With PBE, we obtain for NbMoN2 (P-6m2) a density of states N(E) averaged over approximately EF ± 0.4 eV of 0.416 states/eV per atom.
With r2SCAN, we obtain for ThRh₂Si₂ (I4/mmm) a lattice parameter along the a axis of 4.107 angstrom and a c of 10.11 angstrom.